Simulation summary

Task: estimate the PBEsol result for Hf2Zr2TiN5 [Immm] (-2% (010) biaxial strain).
Answer: density of states within about 0.2 eV of the Fermi level 0.313 states/eV per atom, energy relative to the unstrained cell 19.91 meV/atom and mean in-plane stress, positive in tension -14.84 GPa

Q: What does r2SCAN give for rock-salt NbC [Fm-3m]?
A: The density of states within about 0.2 eV of the Fermi level is 0.353 states/eV per atom and the mean Fermi velocity is 8.448 10⁵ m/s.